First-principles data

HSE06 run on BaBe(AsO4)F [Cc, no. 9] finished: calculated band gap = 6.66 eV
HSE06 run on KIBrF [R3m, no. 160] finished: calculated band gap = 2.63 eV
HSE06 run on Cs3NaNp2Se6 [C2/m, no. 12] finished: calculated band gap = 2.31 eV
r2SCAN run on CaY2Cu9 [R-3m, no. 166] finished: calculated band gap = 0.00 eV